Simulation summary

compound  space group  system  theory  result  lab value
Ca2SnPBr3  P4/mmm  uniaxially strained by +0.75% along [100]  r²SCAN  length of lattice vector c 5.862 Å; crystallographic density D_x 3.743 g/cc; nearest-neighbor distance averaged over all atoms 2.936 Å; minimum distance from Br to its nearest neighbors 2.931 Å; longest Br–neighbour distance in the first coordination sphere 2.993 Å; average transverse strain -0.089 %  -
CdZnW2O8 (cadmium zinc tungsten oxide)  P2  -0.8% isotropic strain within the (100) plane  LAK  theoretical minimum direct energy gap 3.670 eV  -
AgBiF4 (silver bismuth fluoride)  Cmmm  -  LDA  mean atomic volume 17 Å^3/atom  -
zinc-blende TiC  F-43m  -  PET-OMat-S (machine-learned potential)  G_Hill 50.42 GPa; E_Hill 136.8 GPa; elastic stiffness c11 204.5 GPa; elastic stiffness c12 136.2 GPa; elastic stiffness c44 65.44 GPa  TiC (Fm-3m): shear modulus = 188.51 GPa; TiC (fcc, Fm-3m): Young's modulus = 451 GPa